{"compound": "monoclinic hafnium oxide", "system": "N_O center, charge +2, spin 1/2, on the O site with 3 Hf at a mean 2.08 Å, about C1 symmetry, nucleus: Hf with 6 O at 2.05 to 2.23 Å and 1 N at 2.24 Å, 2.24 Å from the atom with the most spin", "method": "HSE06", "remark": "the isotropic part lacks core polarization", "hafnium-177 hyperfine interaction tensor eigenvalue closest to zero [MHz]": -14.6, "intermediate-magnitude principal value of the ¹⁷⁷Hf hyperfine tensor [MHz]": -15.3, "hafnium-177 hyperfine interaction tensor eigenvalue farthest from zero [MHz]": -17.5}